r2SCAN+rVV10 gives LaFAt2 (No. 160) a V/N of 32.7 Å³ per atom.
DFT-r2SCAN predicts that SrMg2AuGa (No. 107) has an electrical resistivity at 300 K of 18.7 μΩ-cm.
rev-vdW-DF2 predicts that ordered In0.5Al0.5P0.25As0.75 (No. 115) (+1% biaxial strain in the (110) plane) has a strain energy per atom of 1.404 meV/atom and a mean in-plane normal stress in the tension-positive convention of 0.865 GPa.
DFT-HSE06 gives diyttrium carbide electride (No. 166) (+1.5% shear strain between [11-20] and [1-100]) a lowest optical phonon frequency at Γ (imaginary shown as negative) of 127.4 cm-1.
MACE-MPA-0 (machine-learned potential) predicts that ordered LiMg0.5Zn0.25Cd0.25As (No. 121) has an aggregate shear-wave velocity VS of 2.833 km/s and a θD from elastic constants of 346.8 K.
PET-OMat-S (machine-learned potential) predicts that LiTlZrF6 (No. 149) has an elastic modulus C44 of 9.96 GPa, a Voigt-Reuss-Hill Poisson ratio ν_VRH of 0.324, a vL (polycrystal) of 2.971 km/s, an aggregate shear-wave velocity VS of 1.514 km/s and a θD from elastic constants of 193.0 K.
DFT-PBEsol gives TaW2Mo (No. 44) a V/N of 16.0 Å³ per atom.
DFT-PBEsol gives NaRhS2 (No. 166) an enthalpy of formation of -0.81 eV per atom.
SG4 gives ordered Sr0.75Ca0.25Se2 (No. 3) (+2.4% uniaxial strain along [001]) a lowest optical phonon frequency at Γ (imaginary shown as negative) of 50.24 cm-1.
DFT-r2SCAN predicts that SrLa2AlN (No. 123) has an enthalpy of formation of -0.76 eV per atom.
PBEsol+DMFT predicts that CoMnB (Fmmm) has a largest local d moment surviving at long times in the paramagnet of 1.032 μB, a maximum instantaneous local moment of a d shell of 2.190 μB and a quasiparticle mass renormalisation of 2.047.
GFN1-xTB (tight binding) predicts that In3AlNP3 (No. 8) has a lowest optical phonon frequency at Γ (imaginary shown as negative) of 41.89 cm-1.
DFT-PBEsol gives TiIn6 (Fm-3m) (on the lattice of ZrIn6) (remark: doubtful) a largest atomic spin magnetic moment of 0.000 μB.
DFT-PBEsol predicts that TaVIr6Al4 (No. 139) has a vL (polycrystal) of 5.505 km/s, an aggregate shear-wave velocity VS of 3.082 km/s and a θD from elastic constants of 426.1 K.
SCAN gives Heusler Co2FeIn (No. 225) an electronic density of states near the Fermi level (within about 0.2 eV) of 0.766 states/eV per atom, a ⟨vF⟩ of 3.437 10⁵ m/s, a spin polarisation in the vicinity of the Fermi level of -55.14 % and a largest atomic spin magnetic moment of 3.008 μB.
DFT-HSE06 gives Ti2Ag4Ni2B (No. 139) (on the lattice of Ti2Rh4Ni2B) a computed VBM–CBM gap of 0.00 eV.
DFT (LDA) predicts that Ba2SrO3 (No. 71) has a computed VBM–CBM gap of 2.06 eV.
DFT-r2SCAN gives Ba2MnZn2As2O2 (I4/mmm) (-0.5% biaxial strain in the (001) plane) a lattice parameter a of 4.201 Å, a unit cell dimension c of 19.58 Å, a D_calc of 6.170 g/cc, an average distance from each atom to its closest neighbor of 2.452 Å, a minimum first-shell coordination distance d_min of Mn of 2.101 Å and a longest Mn–neighbour distance in the first coordination sphere of 2.101 Å. Measurements on unstrained Ba2MnZn2As2O2 (Sr2Mn2As2O2 type, I4/mmm) find a = 4.243, c = 19.509 Å (neutron diffraction).
evGW0@r2SCAN gives lanthanum yttrium oxide (No. 74) a computed VBM–CBM gap of 5.87 eV.
PET-OMAD-S (machine-learned potential) gives SrCaZn2Sn2 (P3m1) an enthalpy of formation of -0.54 eV per atom.
RPA@r2SCAN predicts that KHF (No. 12) (remark: doubtful: it includes the strain energy of another functional's geometry) has an enthalpy of formation of -1.89 eV per atom.
HISS predicts that ordered CuGaSe1.5S0.5 (No. 5) (remark: without LO-TO splitting) has a highest optical phonon frequency at Γ of 353 cm-1.
DFT (LDA) predicts that MgBi2HfO6 (No. 146) has a computed VBM–CBM gap of 3.02 eV.
DFT-r2SCAN gives ordered Ba0.5Sr1.5MgSb1.5As0.5 (No. 8) a low-frequency dielectric constant of 14.8.